vacuum-separated Hf0.5Zr0.5O2 (101) slab containing 8 cation planes and constructed from the non-centrosymmetric orthorhombic structure (space group Pca2_1), spontaneous polarization along c, Hf/Zr/Hf/Zr plane sequence, top and bottom surfaces each with 1 H2O added per 37 Å² | r2SCAN+rVV10 (remark: not checked against measurements; it may have no barrier to the lower form; sensitive to the arrangement of H; only metastable; the k-mesh can miss a band edge) | electron affinity from the bulk CBM at the positive polar surface: 1.48 eV | electron affinity from the bulk CBM at the negative polar surface: 3.38 eV
bare TiN(100), tricarbonyl(trimethylenemethane)ruthenium adsorbed on a full inhibitor layer of butanal (bound by butanal → C4H7O* + ½ H2; 5.6 per nm²), 1.78 nm² cell, gas at 10 Pa | transition-state theory on optB88-vdW//r2SCAN+rVV10 (remark: not checked against measurements; its electronic state is in doubt; with estimated vibrations) | common logarithm of the fraction of sites occupied by the intact molecule at equilibrium at 250 °C, disregarding reactions: -8.2
sphalerite-type Al0.67Sc0.33N with Hf occupying 12.5% of the cation sublattice and compensating vacancies occupying 4.17% of it, fully relaxed Al24Sc16Hf6N48 supercell, one special quasi-random structure | PBEsol (remark: not checked against measurements) | a lattice parameter: 4.618 Å
F substituting for one Ta atom at a depth of 4.2 Å in Si-terminated TaSi2(10-12), F moves off-site on relaxation | rev-vdW-DF2 | F z-coordinate relative to the top atoms of the clean slab (positive towards vacuum): -3.61 Å | F displacement from the ideal lattice site: 1.15 Å | nearest-neighbor F–Si distance: 1.76 Å | net charge on fluorine (Bader partitioning): -0.93 e | largest atomic displacement in the host lattice: 0.46 Å
silicon, Fe_i-Ga_Si, charge +1, spin 2, about Cs symmetry, nucleus: Si with 3 Si at 2.35 to 2.37 Å, 1 Ga at 2.44 Å and 1 Fe at 2.81 Å, 2.81 Å from the atom with the most spin | r2SCAN on HSE06 geometries (remark: the isotropic part lacks core polarization) | Si-29 contact hyperfine constant: -9.76 MHz | ²⁹Si dipolar hyperfine coupling T (A∥ = a_iso + 2T): -0.84 MHz
nickel monoaluminide [Pm-3m], Sn_Al defect | r2SCAN + defect scattering theory (remark: not checked against measurements) | residual resistivity increase per at.% of defects, dilute limit: 0.697 μΩ cm per at.%
vapor-phase conversion of ZnCl2 and SiH3 into ZnCl and SiH3Cl by an abstraction mechanism | ωB97M-V//ωB97X-D3(BJ) | ΔrH(298 K): -33.6 kJ mol⁻¹ | ΔG_rxn (100 °C, 1 bar): -35.2 kJ mol⁻¹ | ΔG_rxn (200 °C, 1 bar): -35.8 kJ mol⁻¹ | ΔG_rxn (300 °C, 1 bar): -36.3 kJ mol⁻¹ | ΔG_rxn (400 °C, 1 bar): -36.8 kJ mol⁻¹
wurtzite GaN doped with 4.17% B on the cation sites, (0001)-oriented film at +1% biaxial strain, single Ga46B2N48 special quasirandom structure | PBEsol (remark: the same calculation in HSE06 missed its lab check) | theoretical electronic band gap (counting any defect levels): 1.92 eV
isolated Mo adatom on Cu(110) under 1.5% biaxial tensile strain | transition-state theory on r2SCAN+rVV10 (remark: not checked against measurements; the adatom is metastable, as it's lower once it enters or rearranges the surface; the prefactor is assumed, and may be tenfold off) | site-exchange rate per path with a top-layer atom, 25 °C: 9e+07 s⁻¹ | site-exchange rate per path with a top-layer atom, 100 °C: 6.4e+08 s⁻¹ | site-exchange rate per path with a top-layer atom, 250 °C: 5.9e+09 s⁻¹ | site-exchange rate per path with a top-layer atom, 400 °C: 2e+10 s⁻¹
clean (110) surface of molybdenum, surface Mo atom (bonded to 10 Mo, and to C of the adsorbate; level with the adsorbate-free surface's top heavy atom; one of 3 alike) beside the adsorbed product of the step AlMe3 → AlMe2* + Me*, surface coverage 0.89 nm⁻² | r2SCAN ΔSCF on r2SCAN+rVV10 geometries (remark: its lab check passed, but had no case like this; the product may have lower forms) | Mo 3d5/2 BE (vs. EF, one-point calibration to experiment): 227.72 eV | Mo 3d5/2 binding energy shift relative to the substrate peak: -0.17 eV | initial-state term of ΔEB(Mo 3d5/2) relative to the substrate line: -0.03 eV | Mo 3d5/2 core-level shift from the substrate line (final-state part only): -0.14 eV
Pca2₁ ZrO2 with Ge on 6.25% of cation sites, the dopants filling neighbouring cation planes one after another along b, Zr30Ge2O64 cell at its equilibrium lattice parameters | r2SCAN+rVV10 | cell volume normalized per cation site: 33.87 Å3 | average polar distortion amplitude per anion, measured from the fluorite positions: 0.227 Å
AlN(10-10) terminated by Al–NH2 and N–H groups (one per surface Al and N, respectively), reaction N-AlEt2* + H → N-AlEt(CH2CH2)* + H2 (hydrogen abstraction by a radical; following N-H* + AlEt3 → N-AlEt2* + C2H6; the grafted Al is bonded to one N and one NH2 of the surface), cell area 0.93 nm² | r2SCAN+rVV10 | change in zero-point energy from the adsorbed initial state to the transition state: -0.08 eV | ΔZPE (separated reactants → transition state): -0.07 eV | ΔZPE (separated reactants → separated products): -0.11 eV
the gas-phase reaction TaF5 + H2O → TaF4(OH) + HF | PBE0-D3(BJ) (remark: not checked against measurements; the saddle lies below the separated products; the barrier from the reactants' complex may be much higher) | one-step enthalpic barrier at 298 K, measured from the isolated reactants: 2.3 kJ mol⁻¹ | Eyring activation entropy of one step at 298 K and 1 bar, with separated reactants as reference: -142 J/(mol K)
a-InGaZnO (In:Ga:Zn = 1:1:2), 9 non-hydroxyl O atoms (those within 4 Å of the defect) at interstitial H (charge -1; as a hydroxyl; nearest metals In at 2.5 Å, In at 2.6 Å, In at 2.8 Å, Zn at 2.8 Å and Ga at 3.0 Å) | r2SCAN (remark: not checked against measurements; a learned potential made the glass; metals trap two of the electrons, and in HSE06 such forms are almost never as stable as charge +1; includes a lasting rearrangement of the glass; without the cell's charged background, about 0.2 eV higher per unit of positive charge) | mean initial-state O 1s core-level shift (CLS) in binding energy vs. the same atoms without the defect: 0.13 eV
Co(CH3C(O)CHC(CH2)O) adsorbed on Co/Si-terminated CoSi(100) | rev-vdW-DF2 | maximum C-O bond length within the adsorbate: 1.28 Å
a-InGaZnO (In:Ga:Zn = 4:1:1), O atom (bonded to 3 In at 2.08 to 2.17 Å), quenched sample no. 2, free of defects | LAK on r2SCAN geometries (remark: such values missed their lab check; a learned potential made the glass) | ¹⁷O quadrupole coupling constant (C_Q): 3.06 MHz
gaseous Mo(CO)4(N2)⁺, doublet, cation of: tetracarbonyl(dinitrogen)molybdenum | ωB97X-D3(BJ) | shortest central atom–ligand distance d(Mo–C): 1.994 Å | center-to-ligand d_max(Mo–C): 2.110 Å | Mo–N interatomic distance (central atom to ligand): 2.220 Å | C-Mo-C bond angle (min.): 84 ° | θ_max(C–Mo–C): 179 ° | θ_min(C–Mo–N): 88 °
gas-phase electron-impact dissociative ionization e + SiF2(NH2)2 → SiF(NH2)2⁺ + F + 2e | CCSD(T)//ωB97X-D3(BJ) (remark: not checked against measurements) | thermochemical threshold Eth(0 K): 13.45 eV
gallium nitride, V_Ga-Si_Ga, charge -1, spin 1/2, about C1 symmetry, nucleus: Ga with 4 N at 1.94 to 1.96 Å, 4.74 Å from the atom with the most spin | DD-PBE0 on HSE06 geometries (remark: the isotropic part lacks core polarization) | A_iso(⁶⁹Ga): 7.98 MHz | b(⁶⁹Ga) (axial hf term, A∥ = a + 2b): 2.01 MHz
Ru(CH2CHCHCH)(CO)3 adsorbed on Ru(0001) | rev-vdW-DF2 | Bader net charge Q_ads: -1.29 e | work-function difference between the surface with and without the adsorbate, one adsorbate per 1.59 nm²: -0.11 eV | highest-frequency harmonic mode of the adsorbate: 3110 cm⁻¹
Si–O bond cleavage in Si(OH)3-OGe(OH)3 (a cluster model of SiGe oxide) by aqueous HF2⁻, 3 added explicit waters, c(etchant) = 1 mol/L, along the associative path | PBE0-D3(BJ)/SMD//B3LYP-D4 (remark: this method missed its lab check; the change with temperature is unreliable) | log10 of the Eyring rate constant per bond (s⁻¹) at 80 °C and 1 M etchant: 4.5
nickel monosilicide [Pnma], Fe diffusing by the vacancy mechanism, substitutional on the Ni site, paired with a Ni vacancy, b < a < c setting | optB86b-vdW on r2SCAN geometries (remark: not checked against measurements) | vacancy–solute binding energy, positive for attraction: 0.04 eV
H⁺ release from C6H15NO3 forming C6H14NO3⁻ in aqueous medium, ligand, in any protonation state: triethanolamine | ωB97M-V/SMD//B3LYP-D4 with 12 explicit outer waters plus a DLPNO-CCSD(T) correction found without them (remark: the method's mean absolute error on like measurements is 1.0 log units) | acidity constant pK_a at 25 °C: 14.9
amorphous SiO2 surface bearing 4.1 OH groups per nm², reaction O-[C4H12NSi]* + WCl5 → O-WCl4* + [C4H12NSi]Cl at a full inhibitor layer of bis(dimethylamino)dimethylsilane (bound by SiMe2(NMe2)2 + H* → SiC4H12N* + C2H7N; 2.1 per nm²), surface cell area 1.45 nm² | r2SCAN+rVV10 (remark: one patch of a glass that a learned potential made; the slab has a lower form) | net Bader charge of the reacting O atom at the TS: -1.57 e | net Bader charge of the reacting Si atom at the TS: 2.98 e | net Bader charge of the reacting W atom at the TS: 2.32 e | net Bader charge of the reacting Cl atom at the TS: -0.59 e
amorphous InGaZnO4 (cooled at 270 K/ps), In atom (with a share of the trapped electrons; neighbours O at 2.11, 2.15, 2.17 and 2.18 Å; nearest metal Ga at 3.03 Å; 1.98 Å from the defect) at an O vacancy (charge 0; the missing O was bonded to 2 In and 1 Ga; nearest metals Ga at 1.7 Å, In at 2.0 Å, In at 2.5 Å, Zn at 2.9 Å and In at 3.0 Å) | r2SCAN (remark: not checked against measurements; a learned potential made the glass; with the core hole its sign may differ) | initial-state contribution to the In 1s binding energy shift from the average over In atoms in the defect-free film: 0.29 eV | ΔEB(In 1s, initial state) with respect to the same site in the defect-free cell: 0.14 eV
gas-phase dissociative ionization e⁻ + SiMe(NC4H8) → Si(NC4H8)⁺ + CH3 + 2 e⁻, ligand: pyrrolidino | CCSD(T)//ωB97X-D3(BJ) (remark: not checked against measurements) | thermochemical threshold Eth(0 K): 9.34 eV
the gas-phase dissociative electron attachment e⁻ + InMe2(NHMe) → InMe2⁻ + NHMe | CCSD(T)//ωB97X-D3(BJ) (remark: not checked against measurements) | thermochemical threshold Eth(0 K): 1.70 eV
RuAl in the amorphous state, quenched from the melt | LDA on PBEsol geometries (remark: one sample is partly crystalline; a learned potential made the glass) | Fermi-level density of states: 0.69 states/(eV atom) | energy above the Pm-3m crystal: 0.343 eV/atom
intermediate of the gas-phase reaction SiCl3(CH2CH2CH3) + Si(NH2)4 → SiCl2(NH2)(CH2CH2CH3) + SiCl(NH2)3, singlet, whose only reacting bonds are the old Si-N and the new Si-N, off the path; second reactant: a molecular model of an amino group; surface modeled: silicon nitride | ωB97X-D3(BJ) | r(Si–Cl) for the bond made in the reaction: 3.38 Å | silicon-chlorine bond order from Mayer analysis for the bond that the reaction forms: 0.10
aqueous cleavage of the Si-Si bond of Si(AsH2)(SiH3)(OH)-SiH3 (a cluster model of silicon with arsenic) by HF2⁻, 3 added explicit waters, c(etchant) = 1 mol/L, along the associative path | PBE0-D3(BJ)/SMD//B3LYP-D4 (remark: this method missed its lab check; the change with temperature is unreliable) | log10 of the Eyring rate constant per bond (s⁻¹) at 80 °C and 1 M etchant: -0.1
a-InGaZnO (In:Ga:Zn = 10:1:1), O atom (bonded to 2 In and 1 Ga; 2.67 Å from the defect) at interstitial H (charge -1; as H on metal; nearest metals In at 1.8 Å, In at 1.9 Å, Ga at 3.1 Å, Ga at 3.3 Å and In at 3.3 Å) | r2SCAN (remark: not checked against measurements; a learned potential made the glass; usually not the lowest form at this charge; includes a lasting rearrangement of the glass; without the cell's charged background, about 0.2 eV higher per unit of positive charge; with the core hole its sign may differ) | initial-state contribution to the O 1s binding energy shift from the average over O atoms in the defect-free film: 0.29 eV | ΔEB(O 1s, initial state) with respect to the same site in the defect-free cell: -0.02 eV
substitutional fluorine impurity (F_O) in an amorphous oxide of In and Zn in the atomic ratio 1:5, O site, first shell in the undefected cell: 2 Zn at 2.00, 2.11 Å + 2 In at 2.15, 2.21 Å | HISS (remark: a learned potential made the glass; not checked against measurements; one site in one model) | reaction energy for filling the oxygen vacancy with ½F2 (charge state 0 → +1, Fermi level at the CBM, negative if favorable): -4.64 eV | reaction energy for filling the oxygen vacancy with ½F2 (charge state +2 → +1, Fermi level at the CBM, negative if favorable): -4.99 eV